{"formula": "monoclinic HfO2", "sg": "#14", "case": "complex of a vacancy on the oxygen sublattice and hafnium-site silicon (V_O–Si_Hf), most stable geometry for each charge state", "xc": "HSE06", "remark": "the supercell may bias an open shell's anisotropy; not checked against measurements", "formation energy relative to the unstrained crystal at -1.5% hydrostatic volume strain, charge -1, Fermi energy at the valence band edge [meV]": 69, "formation energy relative to the unstrained crystal at +1.5% hydrostatic volume strain, charge -1, Fermi energy at the valence band edge [meV]": -55, "strain-induced shift in formation energy under -2% in-plane biaxial strain on (001), q = -1, EF = E_VBM [meV]": 39, "strain-induced shift in formation energy under +2% in-plane biaxial strain on (001), q = -1, EF = E_VBM [meV]": -161, "change in defect formation energy at -1% strain under uniaxial stress along [100], charge state -1, Fermi level at the VBM [meV]": 85, "change in defect formation energy at +1% strain under uniaxial stress along [100], charge state -1, Fermi level at the VBM [meV]": -89}
{"formula": "c-Si", "case": "complex of carbon at an interstitial site and boron on a lattice site (C_i–B_Si), most stable geometry for each charge state", "xc": "HSE06", "formation energy relative to the unstrained crystal at -1.5% hydrostatic volume strain, charge -1, Fermi energy at the valence band edge [meV]": -37, "formation energy relative to the unstrained crystal at +1.5% hydrostatic volume strain, charge -1, Fermi energy at the valence band edge [meV]": 34, "strain-induced shift in formation energy for the lowest-energy defect orientation, uniaxial stress along [110], -1% strain, q = -1, EF = E_VBM [meV]": -198}
{"formula": "alpha-quartz SiO2", "sg": "#154", "case": "silicon-site zinc (Zn_Si), most stable geometry for each charge state", "xc": "HSE06", "remark": "the supercell may bias an open shell's anisotropy; not checked against measurements", "formation energy relative to the unstrained crystal at -1.5% hydrostatic volume strain, charge -1, Fermi energy at the valence band edge [meV]": 36, "formation energy relative to the unstrained crystal at +1.5% hydrostatic volume strain, charge -1, Fermi energy at the valence band edge [meV]": -37, "strain-induced shift in formation energy under -2% in-plane biaxial strain on (001), q = -1, EF = E_VBM [meV]": 100, "strain-induced shift in formation energy for the lowest-energy defect orientation, uniaxial stress along [100], -1% strain, q = -1, EF = E_VBM [meV]": 6, "strain-induced shift in formation energy for the lowest-energy defect orientation, uniaxial stress along [100], +1% strain, q = -1, EF = E_VBM [meV]": -49}
{"formula": "ZnGaInO4", "sg": "#10", "case": "complex of indium-site tin and zinc-site lithium (Sn_In–Li_Zn), ordered cation distribution, stable (not metastable) configuration for each charge state", "xc": "HSE06", "remark": "the pair may not be bound; the supercell may bias an open shell's anisotropy; not checked against measurements", "formation energy relative to the unstrained crystal at -1.5% hydrostatic volume strain, charge +2, Fermi energy at the valence band edge [meV]": 55, "formation energy relative to the unstrained crystal at +1.5% hydrostatic volume strain, charge +2, Fermi energy at the valence band edge [meV]": -64, "strain-induced shift in formation energy under -2% in-plane biaxial strain on (001), q = +2, EF = E_VBM [meV]": -272, "strain-induced shift in formation energy under +2% in-plane biaxial strain on (001), q = +2, EF = E_VBM [meV]": 317, "change in defect formation energy at -1% strain under uniaxial stress along [100], charge state +2, Fermi level at the VBM [meV]": -27, "change in defect formation energy at +1% strain under uniaxial stress along [100], charge state +2, Fermi level at the VBM [meV]": 27}
{"formula": "4H-SiC", "case": "iron at an interstitial site (Fe_i), most stable geometry for each charge state", "xc": "HSE06", "remark": "not checked against measurements", "formation energy change ΔE_form of the defect in charge state 0 for a -1.5% hydrostatic change in cell volume [meV]": 214, "formation energy change ΔE_form of the defect in charge state 0 for a +1.5% hydrostatic change in cell volume [meV]": -205, "strain-induced shift in formation energy under -2% in-plane biaxial strain on (001), charge state q = 0 [meV]": 559, "strain-induced shift in formation energy under +2% in-plane biaxial strain on (001), charge state q = 0 [meV]": -534, "change in defect formation energy at -1% strain under uniaxial stress along [100], charge state 0 [meV]": 106, "change in defect formation energy at +1% strain under uniaxial stress along [100], charge state 0 [meV]": -110}
{"formula": "alpha-Al2O3", "sg": "R-3c", "case": "interstitial O, in its lowest form at each charge", "xc": "HSE06", "remark": "the supercell may bias an open shell's anisotropy; not checked against measurements", "formation energy relative to the unstrained crystal at -1.5% hydrostatic volume strain, charge +1, Fermi energy at the valence band edge [meV]": 244, "formation energy relative to the unstrained crystal at +1.5% hydrostatic volume strain, charge +1, Fermi energy at the valence band edge [meV]": -239, "strain-induced shift in formation energy under -2% in-plane biaxial strain on (001), q = +1, EF = E_VBM [meV]": 585, "strain-induced shift in formation energy under +2% in-plane biaxial strain on (001), q = +1, EF = E_VBM [meV]": -349, "strain-induced shift in formation energy for the lowest-energy defect orientation, uniaxial stress along [100], -1% strain, q = +1, EF = E_VBM [meV]": 76, "strain-induced shift in formation energy for the lowest-energy defect orientation, uniaxial stress along [100], +1% strain, q = +1, EF = E_VBM [meV]": -110}
{"formula": "β-Ga2O3", "sg": "C2/m", "case": "Nb on Ga's site, in its lowest form at each charge", "xc": "HSE06", "remark": "not checked against measurements", "formation energy relative to the unstrained crystal at -1.5% hydrostatic volume strain, charge +2, Fermi energy at the valence band edge [meV]": 101, "formation energy relative to the unstrained crystal at +1.5% hydrostatic volume strain, charge +2, Fermi energy at the valence band edge [meV]": -100, "strain-induced shift in formation energy under -2% in-plane biaxial strain on (001), q = +2, EF = E_VBM [meV]": 146, "strain-induced shift in formation energy under +2% in-plane biaxial strain on (001), q = +2, EF = E_VBM [meV]": 37, "change in defect formation energy at -1% strain under uniaxial stress along [100], charge state +2, Fermi level at the VBM [meV]": -7, "change in defect formation energy at +1% strain under uniaxial stress along [100], charge state +2, Fermi level at the VBM [meV]": 10}
{"formula": "hafnon (HfSiO4)", "case": "silicon antisite on the hafnium site (Si_Hf), most stable geometry for each charge state", "xc": "HSE06", "remark": "the supercell may bias an open shell's anisotropy; not checked against measurements", "formation energy relative to the unstrained crystal at -1.5% hydrostatic volume strain, charge -1, Fermi energy at the valence band edge [meV]": 38, "formation energy relative to the unstrained crystal at +1.5% hydrostatic volume strain, charge -1, Fermi energy at the valence band edge [meV]": -78, "strain-induced shift in formation energy for the lowest-energy defect orientation, uniaxial stress along [100], -1% strain, q = -1, EF = E_VBM [meV]": -40, "strain-induced shift in formation energy for the lowest-energy defect orientation, uniaxial stress along [100], +1% strain, q = -1, EF = E_VBM [meV]": -51}